Ta2VC3 [P-3m1], (10-10) surface, 8.1 Å film by PET-OMat-S (machine-learned potential) -> surface energy σ 3.0 J/m2
AsCaSbZn₂ (112̄0) [P3m1, trigonal], 4.3-Å-thick slab by MACE-MPA-0 (machine-learned potential) -> surface energy σ 0.5 J/m2
orthorhombic B₂Ru (100), 7.1-Å-thick slab by PBEsol -> surface energy σ 2.9 J/m2
rock-salt TiC [Fm-3m], (001) surface, 13.0 Å film by LDA (remark: doubtful: it includes the strain energy of another functional's geometry) -> surface energy σ 2.2 J/m2; vs measured: TiC (Fm-3m): mean surface energy = 1.19 J/m² (face)
Cu2NiSn [Cmcm], (001) surface, 8.6 Å film by PBE -> surface energy σ 1.0 J/m2
MgTe₂Zn (112̄0) [R3m, rhombohedral], 8.8-Å-thick slab by LDA (remark: doubtful: it includes the strain energy of another functional's geometry) -> surface energy σ 0.4 J/m2
CoPtSi₂ (010) [Pmc2₁, orthorhombic], 17.7-Å-thick slab by PBEsol -> surface energy σ 2.4 J/m2
WC-type MoP (112̄0), 4.8-Å-thick slab by rev-vdW-DF2 (remark: doubtful: it includes the strain energy of another functional's geometry) -> surface energy σ 2.6 J/m2